First-principles data

Crystal	Space group	Theory	Result
hexagonal Sc3Ru3AsP2	P-62m, hexagonal	DFT-r2SCAN	principal component of the electric field gradient at the phosphorus site -3.05 ×10²¹ V/m²; EFG asymmetry parameter η at the P site 0.00
tetragonal Pd8In2As	P4/mmm, tetragonal	DFT-r2SCAN	principal component of the electric field gradient at the arsenic site -0.57 ×10²¹ V/m²; EFG asymmetry parameter η at the As site 0.00; modulus of the arsenic nuclear quadrupole coupling e²Qq/h 4.28 MHz; highest As NQR frequency 2.14 MHz
orthorhombic BaZnO2	Pna21, orthorhombic	DFT-r2SCAN	principal component of the electric field gradient at the barium site -7.91 ×10²¹ V/m²; EFG asymmetry parameter η at the Ba site 0.61; modulus of the barium nuclear quadrupole coupling e²Qq/h 45.1 MHz; highest Ba NQR frequency 23.9 MHz; principal component of the electric field gradient at the zinc site -2.55 ×10²¹ V/m²; EFG asymmetry parameter η at the Zn site 0.12
tetragonal Ta4S9Br8	I4mm, tetragonal	r2SCAN+rVV10	principal component of the electric field gradient at the tantalum site 8.95 ×10²¹ V/m²; EFG asymmetry parameter η at the Ta site 0.20; modulus of the tantalum nuclear quadrupole coupling e²Qq/h 686 MHz; highest Ta NQR frequency 146 MHz
KAu2UI8	P-1	r2SCAN+rVV10	principal component of the electric field gradient at the potassium site -1.30 ×10²¹ V/m²; EFG asymmetry parameter η at the K site 0.74; modulus of the potassium nuclear quadrupole coupling e²Qq/h 1.89 MHz; highest K NQR frequency 1.03 MHz
tetragonal Ti3TaNi12	P4/mmm, tetragonal	DFT-r2SCAN	principal component of the electric field gradient at the tantalum site 3.31 ×10²¹ V/m²; EFG asymmetry parameter η at the Ta site 0.00; modulus of the tantalum nuclear quadrupole coupling e²Qq/h 254 MHz; highest Ta NQR frequency 54.4 MHz
monoclinic NaAgTeSe3	P21/m, monoclinic	r2SCAN+rVV10	principal component of the electric field gradient at the tellurium site -7.04 ×10²¹ V/m²; EFG asymmetry parameter η at the Te site 0.30
tetragonal CuSbOS	P4/nmm, tetragonal	DFT-r2SCAN	principal component of the electric field gradient at the sulfur site 1.34 ×10²¹ V/m²; EFG asymmetry parameter η at the S site 0.00; modulus of the sulfur nuclear quadrupole coupling e²Qq/h 2.26 MHz; highest S NQR frequency 1.13 MHz
Na2Ti2Si2O9	Pbcn	DFT-r2SCAN	principal component of the electric field gradient at the sodium site -0.72 ×10²¹ V/m²; EFG asymmetry parameter η at the Na site 0.87; modulus of the sodium nuclear quadrupole coupling e²Qq/h 1.81 MHz; highest Na NQR frequency 1.01 MHz; principal component of the electric field gradient at the titanium site 3.15 ×10²¹ V/m²; EFG asymmetry parameter η at the Ti site 0.45
tetragonal SrMg8Al4	I4/mmm, tetragonal	DFT-r2SCAN	principal component of the electric field gradient at the strontium site -1.59 ×10²¹ V/m²; EFG asymmetry parameter η at the Sr site 0.00; modulus of the strontium nuclear quadrupole coupling e²Qq/h 11.7 MHz; highest Sr NQR frequency 1.95 MHz; principal component of the electric field gradient at the aluminum site -0.57 ×10²¹ V/m²; EFG asymmetry parameter η at the Al site 0.83
monoclinic VFe2Pd6	C2/m, monoclinic	DFT-r2SCAN	principal component of the electric field gradient at the vanadium site -1.20 ×10²¹ V/m²; EFG asymmetry parameter η at the V site 0.18; modulus of the vanadium nuclear quadrupole coupling e²Qq/h 1.51 MHz; highest V NQR frequency 0.323 MHz; principal component of the electric field gradient at the iron site -0.84 ×10²¹ V/m²; EFG asymmetry parameter η at the Fe site 0.78
Pd2AsO4	P-1	DFT-r2SCAN	principal component of the electric field gradient at the arsenic site -26.4 ×10²¹ V/m²; EFG asymmetry parameter η at the As site 0.36; modulus of the arsenic nuclear quadrupole coupling e²Qq/h 199 MHz; highest As NQR frequency 102 MHz
monoclinic HfTaSe4	C2/m, monoclinic	r2SCAN+rVV10	principal component of the electric field gradient at the hafnium site -11.1 ×10²¹ V/m²; EFG asymmetry parameter η at the Hf site 0.33; modulus of the hafnium nuclear quadrupole coupling e²Qq/h 901 MHz; highest Hf NQR frequency 191 MHz; principal component of the electric field gradient at the tantalum site -14.0 ×10²¹ V/m²; EFG asymmetry parameter η at the Ta site 0.37
triclinic Ca4SiN4	P-1, triclinic	DFT-r2SCAN	principal component of the electric field gradient at the silicon site -1.10 ×10²¹ V/m²; EFG asymmetry parameter η at the Si site 0.95
hexagonal Hf3Ni2Zn3	P-62m, hexagonal	DFT-r2SCAN	principal component of the electric field gradient at the hafnium site 20.7 ×10²¹ V/m²; EFG asymmetry parameter η at the Hf site 0.41; modulus of the hafnium nuclear quadrupole coupling e²Qq/h 1686 MHz; highest Hf NQR frequency 355 MHz; principal component of the electric field gradient at the nickel site 4.64 ×10²¹ V/m²; EFG asymmetry parameter η at the Ni site 0.00
cubic Rb4PbNp3O12	Im-3m, cubic	r2SCAN+U	principal component of the electric field gradient at the rubidium site 3.35 ×10²¹ V/m²; EFG asymmetry parameter η at the Rb site 0.00; modulus of the rubidium nuclear quadrupole coupling e²Qq/h 10.8 MHz; highest Rb NQR frequency 5.40 MHz; principal component of the electric field gradient at the lead site 0.00 ×10²¹ V/m²
CsMn(CO3)2	P-1	r2SCAN+U	principal component of the electric field gradient at the cesium site -18.4 ×10²¹ V/m²; EFG asymmetry parameter η at the Cs site 0.15; modulus of the cesium nuclear quadrupole coupling e²Qq/h 1.53 MHz; highest Cs NQR frequency 0.327 MHz; principal component of the electric field gradient at the manganese site -3.39 ×10²¹ V/m²; EFG asymmetry parameter η at the Mn site 0.20
triclinic RbGaSn2F8	P-1, triclinic	r2SCAN+rVV10	principal component of the electric field gradient at the rubidium site 7.20 ×10²¹ V/m²; EFG asymmetry parameter η at the Rb site 0.37; modulus of the rubidium nuclear quadrupole coupling e²Qq/h 23.2 MHz; highest Rb NQR frequency 11.9 MHz; principal component of the electric field gradient at the gallium site 2.52 ×10²¹ V/m²; EFG asymmetry parameter η at the Ga site 0.78
monoclinic C2H5IN6PbS	P21/c, monoclinic	r2SCAN+rVV10	principal component of the electric field gradient at the iodine site 11.2 ×10²¹ V/m²; EFG asymmetry parameter η at the I site 0.72; modulus of the iodine nuclear quadrupole coupling e²Qq/h 186 MHz; highest I NQR frequency 51.5 MHz
hexagonal Y3Co4Al12	P63/mmc, hexagonal	DFT-r2SCAN	principal component of the electric field gradient at the yttrium site 4.16 ×10²¹ V/m²; EFG asymmetry parameter η at the Y site 0.34
Ti2SnS4	C2/m	DFT-r2SCAN	principal component of the electric field gradient at the titanium site -1.67 ×10²¹ V/m²; EFG asymmetry parameter η at the Ti site 0.22; modulus of the titanium nuclear quadrupole coupling e²Qq/h 9.96 MHz; highest Ti NQR frequency 2.12 MHz; principal component of the electric field gradient at the tin site -13.1 ×10²¹ V/m²; EFG asymmetry parameter η at the Sn site 0.84
orthorhombic Ag2HgSI2	Cmc21, orthorhombic	r2SCAN+rVV10	principal component of the electric field gradient at the silver site -4.48 ×10²¹ V/m²; EFG asymmetry parameter η at the Ag site 0.64; principal component of the electric field gradient at the sulfur site -10.0 ×10²¹ V/m²; EFG asymmetry parameter η at the S site 0.55; modulus of the sulfur nuclear quadrupole coupling e²Qq/h 16.8 MHz; highest S NQR frequency 8.81 MHz
monoclinic K2CaMgBr6	P21/c, monoclinic	r2SCAN+rVV10	principal component of the electric field gradient at the potassium site -0.68 ×10²¹ V/m²; EFG asymmetry parameter η at the K site 0.04; modulus of the potassium nuclear quadrupole coupling e²Qq/h 0.996 MHz; highest K NQR frequency 0.498 MHz; principal component of the electric field gradient at the calcium site 0.31 ×10²¹ V/m²; EFG asymmetry parameter η at the Ca site 0.17
C-type Gd2O3	-	DFT-r2SCAN	principal component of the electric field gradient at the oxygen site 1.22 ×10²¹ V/m²; EFG asymmetry parameter η at the O site 0.66; modulus of the oxygen nuclear quadrupole coupling e²Qq/h 0.758 MHz; highest O NQR frequency 0.212 MHz
hexagonal SrAu2Sn	P63/mmc, hexagonal	DFT-r2SCAN	principal component of the electric field gradient at the strontium site -1.40 ×10²¹ V/m²; EFG asymmetry parameter η at the Sr site 0.00; modulus of the strontium nuclear quadrupole coupling e²Qq/h 10.3 MHz; highest Sr NQR frequency 1.72 MHz; principal component of the electric field gradient at the tin site -3.42 ×10²¹ V/m²; EFG asymmetry parameter η at the Sn site 0.00
orthorhombic Sr5Mg2Sb5F	Cmcm, orthorhombic	r2SCAN+rVV10	principal component of the electric field gradient at the magnesium site 0.80 ×10²¹ V/m²; EFG asymmetry parameter η at the Mg site 0.65; modulus of the magnesium nuclear quadrupole coupling e²Qq/h 3.84 MHz; highest Mg NQR frequency 1.08 MHz; principal component of the electric field gradient at the fluorine site 1.56 ×10²¹ V/m²; EFG asymmetry parameter η at the F site 0.07
Na2ScNpS4	P2/m	DFT-r2SCAN	principal component of the electric field gradient at the scandium site 0.87 ×10²¹ V/m²; EFG asymmetry parameter η at the Sc site 0.74; modulus of the scandium nuclear quadrupole coupling e²Qq/h 4.62 MHz; highest Sc NQR frequency 0.932 MHz
orthorhombic TlP4N7	Pmn21, orthorhombic	DFT-r2SCAN	principal component of the electric field gradient at the thallium site -5.07 ×10²¹ V/m²; EFG asymmetry parameter η at the Tl site 0.16
hexagonal Cs6CdS4	P63mc, hexagonal	r2SCAN+rVV10	principal component of the electric field gradient at the cadmium site 0.58 ×10²¹ V/m²; EFG asymmetry parameter η at the Cd site 0.00
monoclinic SrFe(PO4)F2	P21/c, monoclinic	r2SCAN+U	principal component of the electric field gradient at the strontium site 4.42 ×10²¹ V/m²; EFG asymmetry parameter η at the Sr site 0.59; modulus of the strontium nuclear quadrupole coupling e²Qq/h 32.6 MHz; highest Sr NQR frequency 5.28 MHz; principal component of the electric field gradient at the phosphorus site -2.59 ×10²¹ V/m²; EFG asymmetry parameter η at the P site 0.54
orthorhombic Fe3N	C2221, orthorhombic	DFT-r2SCAN	principal component of the electric field gradient at the nitrogen site -1.45 ×10²¹ V/m²; EFG asymmetry parameter η at the N site 0.25; modulus of the nitrogen nuclear quadrupole coupling e²Qq/h 0.716 MHz; highest N NQR frequency 0.582 MHz
orthorhombic Ta12Sn3Bi	Pmmm, orthorhombic	DFT-r2SCAN	principal component of the electric field gradient at the bismuth site 2.52 ×10²¹ V/m²; EFG asymmetry parameter η at the Bi site 0.04; modulus of the bismuth nuclear quadrupole coupling e²Qq/h 25.7 MHz; highest Bi NQR frequency 4.28 MHz